Simulation summary

Formula & System & Theory & Remark & Result \\
\hline
amorphous InGaZnO4 & O atom (bonded to 1 In and 2 Ga; 3.27 Å from the defect) at interstitial H (charge -1; as a hydroxyl; nearest metals Ga at 2.6 Å, Zn at 2.6 Å, Zn at 2.7 Å, In at 3.0 Å and Ga at 3.2 Å) & r2SCAN & such values missed their lab check; a learned potential made the glass; it may ionize in a larger cell; metals trap two of the electrons, and in HSE06 such forms are almost never as stable as charge +1; includes a lasting rearrangement of the glass & C_Q (e²qQ/h) of ¹⁷O 4.57 MHz; electric-field-gradient (EFG) asymmetry η 0.26 \\
amorphous SiO$_2$ surface with an OH density of 4.1 nm⁻² & reaction O-H* + AlMe2(OiPr) → O-AlMe(OiPr)* + CH4 (first ligand exchange), 1.45 nm² cell & transition-state theory on HSE06-D3(BJ)//r2SCAN+rVV10 & r2SCAN+rVV10 missed its lab check on barriers; one patch of a glass that a learned potential made; the reference surface relaxed to a lower form & log10 k$_{ads}$→TS (k in s⁻¹) at 100 °C 3.2; log10 k$_{ads}$→TS (k in s⁻¹) at 200 °C 5.1; log10 k$_{ads}$→TS (k in s⁻¹) at 300 °C 6.4; log10 k$_{ads}$→TS (k in s⁻¹) at 400 °C 7.3 \\